Hg₂Zn₃S₂Te₃ (Imm2) by BEEF-vdW -> formation energy -0.35 eV atom⁻¹
V₃Pd₂ (I4/mmm) by RPA@r2SCAN -> formation energy -0.23 eV atom⁻¹
Hf2Nb2Zn (I4/mmm) by r2SCAN+SOC -> formation energy -0.11 eV atom⁻¹
Ti8CO (Fm-3m) by mBEEF -> formation energy -0.76 eV atom⁻¹